formula; case; method; remark; ligand uptake energy (negative = exothermic) [eV]
fluorinated α-phase Al2O3(0001) with 10.2 F per square nanometre; reaction Al(HCOO)* + F* + HCOOH(g) → Al(HCOO)2* + HF(g) at a top Al atom (originally bonded to 3 F and 3 O), rebuilt surface, 1.37 nm² simulation cell; RPBE//r2SCAN+rVV10; "not checked against measurements; the starting site has a lower form; the surface has many rebuilt forms, and lower ones may exist"; -0.24
amorphous AlF3; reaction Al* + F* + Hacac(g) → Al(acac)* + HF(g) at a top Al atom (originally bonded to 5 F), 1.39 nm² cell; ωB97M-V//r2SCAN+rVV10; "not checked against measurements; one site of one small amorphous model"; -0.57
chlorinated m-HfO2(-111) with 9.2 Cl/nm²; reaction Hf* + THF(g) → Hf(THF)* at a top Hf atom (originally bonded to 4 O and 3 Cl), surface area of 1.31 nm² per cell; r2SCAN+rVV10; "not checked against measurements; includes the strain of a crowded layer; may include a rearrangement of the surface"; -1.41